DFT results

Calculations on tetragonal ThRh₂B₂C (I4/mmm) with OFR2 yield a near-Fermi-level density of states (DOS, window half-width ≈ 0.4 eV) of 0.223 states/eV per atom. Calculations on the point defect V_Ir[0] in hexagonal BaIr₂Ga₉ (P6/mmm) (24-atom cell, μi = μi(pure element)) with r²SCAN yield an energy of formation of 2.33 eV.